Simulation summary

ScNi2Ga7 [I4/mmm], at the lattice parameters of ScPt2Ga7 by PBEsol+DMFT => computed bandgap energy 0.0 eV